Simulation summary

With r²SCAN+rVV10, we obtain for anatase TiO$_2$ co-doped with 4 In and 4 Sb on Ti sites per 8 formula units (lowest-energy configuration found, relaxed to zero stress, space group I$\bar{4}$m2) (remark: not checked against measurements) an average bond length d$_{av}$ of Sb of 1.987 Å, a shortest Sb bond length of 1.958 Å, an effective number of nearest neighbors around Sb of 6, a max. Sb displacement from ideal site of 0.00 Å, an average bond length d$_{av}$ of In of 2.131 Å and a shortest In bond length of 2.089 Å.